A two-dimensional structure of 1T-TaTe2 in #164 (4-layer) was studied in rVV10, where its cleavage energy equals 0.48 J/m².
Within HSE06, the (001) surface of NiPt in I41/amd (3.8 Å film) is found to have a calculated band gap of 0.00 eV. Experimentally, bulk Pt0.5Ni0.5 (alloy, disordered fcc, Fm-3m) has a band gap of 0 eV (a metal, no gap).
MoPt2-type Pt2W(010) (t_film = 3.9 Å) was studied in LDA, where its density of states within about 0.2 eV of the Fermi level equals 1.218 states/eV per atom.
Within HSE06, a neutral Ag-site vacancy (site 3 of 3) in rhombohedral Ag5Pt3 in #166 (32-atom supercell) is found to have a density of states within about 0.4 eV of the Fermi level of 0.304 states/eV per atom.
Within r²SCAN-L, monoclinic FeHf2Si2 in #12 is found to have a density of states within about 0.4 eV of the Fermi level of 0.544 states/eV per atom.
Within PBEsol0, W substituting for Al (4-fold site) in theta-Al2O3 in C2/m (1 in 12) (remark: doubtful) is found to have a calculated widest gap near the Fermi level of 2.982 eV. In the lab, undoped Al2O3 (θ, C2/m) shows a band gap of 7.4 eV.
Within HSE06+D3(BJ), a Si dopant on an In site (site 1 of 4) in rhombohedral In4SSeTe2 in #160 (substitution level 1/16) is found to have a calculated widest gap near the Fermi level of 0.755 eV and a calculated gap between filled and empty levels of 0.000 eV.
A neutral Cu-site vacancy (9-fold site) in monoclinic Cu4La3Zn7 in #12 (28-atom host supercell, chemical potentials taken from the elemental phases) was studied in PBEsol (remark: doubtful: it relaxed to a cell whose proportions differ from the given one's by over 8%), where its formation energy equals 0.72 eV.
A neutral Zn-on-Ga antisite in Sc3Zn2Ga in P-3m1 (36-atom cell, from the pure elements) was studied in optPBE-vdW (remark: doubtful: it includes the strain energy of another functional's geometry), where its formation energy equals 0.52 eV.
La2SnPbO2 in P4mm was studied in r²SCAN+rVV10, where its energy of mixing from LaSnO and LaPbO in the P4/nmm structure equals 2.901 meV/atom.
A H dopant on an O site (site 1 of 3) in orthorhombic O3U in #19 (substitution level 1/24) was studied in PBEsol, where its net spin moment of the cell equals 1 μB and its largest spin moment on one atom equals 0.293 μB.
Within r²SCAN+SOC, rhombohedral BeCs4P2(11-20) in #166 (t_film = 12.0 Å) (remark: doubtful: it includes the strain energy of another functional's geometry) is found to have a surface energy of 0.26 J/m².
Within r²SCAN, a neutral Pd vacancy (site 2 of 3) in La2Pd4As3P in P-4m2 (40-atom cell) is found to have a density of states within about 0.4 eV of the Fermi level of 0.376 states/eV per atom.
Within GAM, trigonal Li2N2Ti(11-20) in #164 (t_film = 7.6 Å) is found to have a surface energy of 1.33 J/m².
tetragonal Mg5O6Zn(110) in #115 (t_film = 7.9 Å) was studied in HLE16, where its ionization energy equals 6.36 eV.
Sb substituting for Se (next to 1 Hg and 3 Mg) in MgHgSe2 in Pmn21 (1 in 16) was studied in r²SCAN, where its substitution energy equals 3.01 eV.